Computed values

rhombohedral Zr<sub>2</sub>AlN (zirconium aluminum nitride) in R-3m, no. 166
functional: DFT-LDA
electronic density of states near the Fermi level (within about 0.2 eV): 0.380 states/eV per atom
⟨v<sub>F</sub>⟩: 4.378 10⁵ m/s

triclinic MnBi<sub>2</sub>S<sub>4</sub> (manganese bismuth sulfide) in P-1, no. 2, antimony at the manganese position (site 2 of 2), 1 in 4
functional: DFT-LDA
remark: not the ground state; doubtful: it includes the strain energy of another functional's geometry
ΔE<sub>sub</sub>: 1.18 eV

monoclinic CuNi<sub>3</sub>Sn<sub>2</sub>Sb (copper nickel tin antimonide) in Cm, no. 8, neutral nickel-on-tin antisite (6-fold site), 35-atom cell, from the pure elements
functional: r²SCAN+rVV10
E<sub>form</sub>: 1.86 eV

tetragonal Al<sub>4</sub>PtNiIr<sub>4</sub>Mn<sub>2</sub>Hf<sub>4</sub> in I-42m, no. 121
functional: SevenNet-0 (machine-learned potential)
polycrystalline shear modulus in the Voigt-Reuss-Hill approximation: 12.10 GPa
Young's modulus (Voigt–Reuss–Hill average): 35.41 GPa
highest zone-center phonon frequency of the computed cell: 277.6 cm⁻¹
ΔH<sub>mix</sub> relative to Hf<sub>2</sub>MnIr<sub>2</sub>NiAl<sub>2</sub> (P-4m2) and Hf<sub>2</sub>MnIr<sub>2</sub>PtAl<sub>2</sub> (P-4m2): 1.089 meV per atom
ν (Hill average): 0.464
longitudinal sound velocity v<sub>l</sub> (polycrystalline): 3.687 km/s